{"formula": "Ge- and Ti-codoped o-ZrO₂ (Pca2₁), Ge at 3.12% and Ti at 3.12% of the cation sublattice", "case": "stress-free, one Zr₃₀GeTiO₆₄ SQS, monodomain, 1 = long axis, 3 = polarization direction with fluorite as the nonpolar reference", "xc": "DFT-PBEsol", "remark": "not checked against measurements", "piezoelectric constant d33 [pm/V]": -2.8, "piezoelectric constant d31 [pm/V]": -6.5, "piezoelectric constant d32 [pm/V]": -3.5, "piezoelectric constant d15 [pm/V]": -7.0, "piezoelectric constant d24 [pm/V]": 12.0, "piezoelectric constant d33,f of a clamped film (along c) [pm/V]": -5.49}